Calculated properties

crystal, symmetry, case, functional, remark, result
Zr15C10N2O3, Cm, close pair, MS-PBEl, doubtful: it includes the strain energy of another functional's geometry, pair interaction energy E_int (negative values indicate attraction) 0.073 eV
orthorhombic MgSiN2, Pna2_1, "Au substituting for Si (Au_Si), 6.25% Au", r2SCAN+D3(BJ), -, net spin magnetisation per cell 3 μB; maximum spin magnetic moment on a single atom 0.761 μB
WZnAl2, I-4m2, -, PET-MAD-S 1.6 (machine-learned potential), -, lowest zone-center optical phonon frequency (negative if imaginary) 148.0 cm⁻¹
In2Ga5As2Sb5, Imm2, "neutral As-on-Sb antisite (next to 4 Ga), 28-atom cell, from the pure elements", vdW-DF-cx, doubtful: it includes the strain energy of another functional's geometry, defect formation energy -0.2 eV
Mn2Fe2Co2SnSi, P-4m2, -, HSE06, -, mean density of states in a window of roughly ±0.4 eV centred on E_F 0.324 states/eV per atom; spin polarization near the Fermi level -44.59 %; maximum spin magnetic moment on a single atom 4.023 μB
Ba3SrCa2Pd3Ag3, C2, -, r2SCAN+D3(BJ), -, enthalpy of formation -0.4 eV atom⁻¹
PbGe2Br6, -, "neutral Br vacancy (next to 3 Ge) in a sheet, 27-atom cell", PBEsol, -, E_vac − E_VBM 4.7 eV
GaNbO4(110) surface, Pnc2, 8.5 Å film, HSE06, -, calculated smallest direct gap 4.732 eV
BaPdO3(10-10) surface, P6_3mc, 4.9 Å film, HSE06, -, surface energy 0.5 J/m^2
La3Pd2CuAl3, P-62m, -, PBEsol, -, enthalpy of formation -0.7 eV atom⁻¹
MgHf12Al3, P4/mmm, "neutral interstitial H atom (H_i), 32-atom cell", MGGAC, -, mean density of states in a window of roughly ±0.4 eV centred on E_F 0.746 states/eV per atom
K2HgTe2(110) surface, C2/m, 14.6 Å film, HISS, -, CBM depth below vacuum 1.3 eV
PbZnTe2, R3m, "two-dimensional (2D) nanosheet, 1 layer", sX-LDA, -, calculated electronic band gap 1.6 eV
PdAgF4(001) surface, P2_1/c, 8.4 Å film, r2SCAN+SOC, doubtful: it includes the strain energy of another functional's geometry, surface energy 0.4 J/m^2
Nb3TiC2Sn2, P3m1, "Al substituting for Sn (Al_Sn) (next to 6 Nb and 6 Sn), 1 in 8", PBEsol, -, mean density of states in a window of roughly ±0.4 eV centred on E_F 0.517 states/eV per atom
ScS, P6_3/mmc, "W substituting for Sc (W_Sc), 1 in 16", r²SCAN, -, lattice parameter a 3.636 Å; c-axis lattice parameter 12.27 Å; average distance from the dopant site to its 6 nearest neighbors 2.558 Å; change in average atomic volume -1.187 %